Calculated properties

Task: estimate the RPBE+D3 result for Bi$_{4}$Sb$_{4}$SeTe$_{11}$ in Pm, no. 6 (remark: doubtful: it includes the strain energy of another functional's geometry).
Answer: energy of mixing from BiSbTe3 and BiSbSe3 in the C2/m structure 6.437 meV/atom

Task: estimate the r2SCAN+D3(BJ) result for Bi4Sb4TeSe11 in Pm (remark: doubtful: it includes the strain energy of another functional's geometry).
Answer: energy of mixing from BiSbTe3 and BiSbSe3 in the C2/m structure -4.700 meV/atom

Q: What does DFT-HSE06 give for Bi$_{4}$Sb$_{4}$Se$_{7}$Te$_{5}$ in P2/m, no. 10 (remark: doubtful: it includes the strain energy of another functional's geometry)?
A: The energy of mixing from BiSbTe3 and BiSbSe3 in the C2/m structure is -1.178 meV/atom.